DFT results

compound	symmetry	functional	formation enthalpy [eV atom⁻¹]
intermetallic Y₂Zn₃	Cmcm, No. 63	PBEsol	-0.4